Simulation summary

crystal; theory; remark; result
B0.53Si0.31Na0.16O1.5 glass; r²SCAN+rVV10; a learned potential made the glass; "density 2.116 g/cm³; Young's modulus 37.0 GPa; mean coordination of the cations 3.78; mean bond length 1.704 Å; formation energy -2.66 eV/atom"
Hf0.5La0.25Te0.25O1.88 glass; r²SCAN; a learned potential made the glass; static dielectric constant 18.6
SnInZnOx glass (Sn:In:Zn = 69:26:5); r²SCAN; a learned potential made the glass; static dielectric constant 14.6
non-crystalline (In2O3)0.299(SnO2)0.545(SiO2)0.156; r²SCAN+rVV10; a learned potential made the glass; "density 6.231 g/cm³; Young's modulus 108 GPa; mean coordination of the cations 5.53; mean bond length 2.068 Å; formation energy -1.91 eV/atom"
amorphous Zr67Hf24La9 oxynitride with 23% N; r²SCAN+rVV10; a learned potential made the glass; "density 6.556 g/cm³; Young's modulus 134 GPa; mean coordination of the cations 6.16; mean bond length 2.174 Å; formation energy -3.18 eV/atom"
Se0.58As0.42 glass; r²SCAN; a learned potential made the glass; static dielectric constant 10.6
amorphous Zr49Hf27La24 oxide; r²SCAN with HSE06's shift; a learned potential made the glass; "theoretical Tauc gap 5.23 eV; refractive index at 633 nm 2.148"
Nb0.37Ga0.07Te0.56O2.15 glass; r²SCAN+rVV10; a learned potential made the glass; "density 5.036 g/cm³; Young's modulus 58.2 GPa; mean coordination of the cations 4.60; mean bond length 1.949 Å; formation energy -1.86 eV/atom"
non-crystalline Co-Y (10 at.% Y, balance Co); r²SCAN; a learned potential made the glass; "density 8.106 g/cm³; mean bond length 2.610 Å; formation energy 0.0528 eV/atom"
La0.53Zr0.4Ta0.07O1.77 glass; r²SCAN; a learned potential made the glass; static dielectric constant 24.2
Si0.58Y0.42O1.79 glass; HSE; a learned potential made the glass; theoretical gap with tail states 5.80 eV
Se0.36Ge0.35Te0.29 glass; r²SCAN+rVV10; a learned potential made the glass; "density 4.840 g/cm³; Young's modulus 20.0 GPa; mean coordination 2.71; mean bond length 2.509 Å; formation energy -0.0835 eV/atom"
Sn0.67Zn0.23W0.1O1.87 glass; r²SCAN; a learned potential made the glass; static dielectric constant 15.2
Ge0.36Te0.35Se0.2Ga0.09 glass; r²SCAN with HSE06's shift; a learned potential made the glass; refractive index at 1550 nm 3.892
lanthanum silicon titanium oxynitride glass (La0.48Si0.47Ti0.05O1.509N0.168); a learned potential; -; "density 4.635 g/cm³; number density 68.70 atoms/nm³; mean coordination of the cations 5.672"
Se0.53Sb0.2Te0.17As0.1 glass; r²SCAN+rVV10; a learned potential made the glass; "density 5.112 g/cm³; Young's modulus 18.8 GPa; mean bond length 2.606 Å; formation energy -0.0716 eV/atom"
InGaZnOx glass (In:Ga:Zn = 61:32:7); r²SCAN; a learned potential made the glass; static dielectric constant 14.3
Se0.55Ge0.22As0.13S0.1 glass; r²SCAN+rVV10; a learned potential made the glass; "density 3.999 g/cm³; Young's modulus 14.6 GPa; mean coordination 2.57; mean bond length 2.373 Å; formation energy -0.159 eV/atom"
amorphous Ge25Sb9Se66; r²SCAN with HSE06's shift; a learned potential made the glass; refractive index at 1550 nm 2.505
Te0.74Ge0.2Sn0.06 glass; r²SCAN with HSE06's shift; a learned potential made the glass; refractive index at 1550 nm 4.582
Te0.51Ge0.34Sb0.15 glass; r²SCAN+rVV10; a learned potential made the glass; "density 5.653 g/cm³; Young's modulus 26.8 GPa; mean coordination 2.92; mean bond length 2.763 Å; formation energy 0.0478 eV/atom"
S0.76Sb0.14Se0.1 glass; r²SCAN+rVV10; a learned potential made the glass; "density 2.960 g/cm³; Young's modulus 12.5 GPa; mean bond length 2.271 Å; formation energy 0.0123 eV/atom"
silicon-nitrogen-hydrogen glass (53 at.% Si, 30 at.% N and 17 at.% H, density 2.178 g/cm³); r²SCAN+rVV10; a learned potential made the glass; "Young's modulus 108 GPa; mean coordination 3.61; mean bond length 1.991 Å; formation energy -0.430 eV/atom; pressure -1.9 GPa"
La0.88Si0.12O1.56 glass; r²SCAN; a learned potential made the glass; static dielectric constant 23.7